HfO₂(001) (monoclinic, clean surface), surface O atom (bonded to 2 Hf; 0.2 Å below the adsorbate-free surface's top heavy atom) beside reacted SiCl4 (split into Cl3Si (on Hf and O) and Cl (on Hf)), coverage 0.95 × 10¹⁴ cm⁻² by r2SCAN+rVV10 (remark: the surface is metastable, as it has a lower form; includes a rearrangement of the slab; other products may be lower) → distance from O to its nearest bonded Hf neighbour 1.95 Å, maximum bond distance r_max(O–Hf) 2.00 Å